Simulation summary

We ran HISS on a trivalent silicon defect bonded to three oxygen atoms near the SiO$_{2}$/Si(110) interface in model 2 (3.5 Å into the amorphous SiO2 from interface 1, total charge 0, reaction: Si• + H2 → Si-H + H) (remark: one path at one site in one model; the same calculation in HSE06 missed its lab check) and found that its energy of the initial state relative to the neutral dangling bond alone and H2 in the gas is 0.10 eV, its energy of the transition state relative to the neutral dangling bond alone and H2 in the gas is 0.73 eV, its energy of the final state relative to the neutral dangling bond alone and H2 in the gas is 0.39 eV and its reaction energy from separated reactants to separated products is 0.33 eV.
When a C dangling bond (backed by three Si) near the interface of nitrided SiO2 on the polar faces of 4H-SiC (0.9 Å into the 4H-SiC from interface 2, the C face, (000-1), of 4H-SiC against nitrided SiO2, total charge 0, reaction: C• + H2 → C-H + H) is calculated with LC-ωPBE (remark: one path at one site in one model; the same calculation in HSE06 missed its lab check), the energy of the initial state relative to the neutral dangling bond alone and H2 in the gas is 0.64 eV, the energy of the transition state relative to the neutral dangling bond alone and H2 in the gas is 0.87 eV, the energy of the final state relative to the neutral dangling bond alone and H2 in the gas is 0.62 eV and the reaction energy from separated reactants to separated products is 0.13 eV.